Calculated properties

According to HSE, rubidium potassium lanthanum bromide (RbK2LaBr6) (R3, rhombohedral) (+0.5% equibiaxial strain in (0001)) has a computed band gap of 5.74 eV.

At the r²SCAN+D3(BJ) level, Be4TeSe3 (Amm2, orthorhombic) (remark: without LO-TO splitting) shows a highest zone-center phonon of 573 cm-1.

According to r²SCAN, CuIn2AsSe2 (I-4m2) (-1.5% biaxial strain in the (001) plane) has a volume of 25.6 Å³/atom.

At the r²SCAN level, strontium platinum zinc silicide (SrPtZn2Si) (I4mm, tetragonal) shows a resistivity from phonons at 300 K (in the basal plane) of 20.82 μΩ cm, a resistivity from phonons at 300 K (along c) of 10.91 μΩ cm, an electron-phonon coupling constant λ of 0.324 and an electrons' mean free path at 300 K of 11.99 nm.

According to GGA-PBEsol, potassium bismuth oxide (K2Bi2O5) (P1, triclinic) has an elastic Debye temperature of 202.4 K.

According to GGA-PBEsol, intermetallic PtAl3 (P21/m, monoclinic) has a volume of 15.5 Å³/atom.

At the SevenNet-l3i5 (machine-learned potential) level, CaPdAg4 (F-43m) shows a bulk modulus of 73 GPa.

According to r²SCAN+rVV10, SnGe3Se3Te (Pm, monoclinic) (-2.4% equibiaxial strain in (001)) has a volume of 25.0 Å³/atom.

According to r²SCAN, InGa4N2As3 (R3m, rhombohedral) has a formation energy of -0.20 eV/atom.

At the HSE level, yttrium indium aluminum nitride (Y2In2AlN5) (R-3m, rhombohedral) shows a computed band gap of 2.50 eV.

At the BEEF-vdW level, intermetallic Ni2AuGa (Fm-3m, cubic) (remark: doubtful: the cell is unstable against strain in DFT) shows an elastic constant C11 of 136.4 GPa, an elastic constant C12 of 150.8 GPa and an elastic constant C44 of 30.88 GPa.

At the GGA-PBEsol level, Pb4SeTe3 (P4/mmm, tetragonal) (-3% equibiaxial strain in (110)) shows an energy relative to the unstrained cell of 26.95 meV/atom and a mean in-plane stress, positive in tension of -4.870 GPa.